Calculations on a N interstitial in baddeleyite-type hafnium(IV) oxide (net magnetization 1 μB (q = +2), 0 μB (q = +1)) with HISS yield a total mass-weighted distortion ΔQ (+2/+1) of 3.60 amu^½ Å and a maximum atomic displacement between charge states +2 and +1 of 0.43 Å.